crystal	symmetry	system	method	DOS within ~0.4 eV of E_F [states/eV per atom]
ScHfMo4	F-43m, cubic	-	r2SCAN-L	0.838
Hf2RuGe2	P4/mbm, tetragonal	neutral missing Hf atom (v_Hf), 30 atoms/cell	mBEEF	0.468
pyrite-type iridium(IV) oxide	-	Br atom occupying an O lattice site (Br_O), Br doping level: 6.25%	HISS	0.291
W3VS5Se3	Pm	-	r2SCAN+rVV10	0.265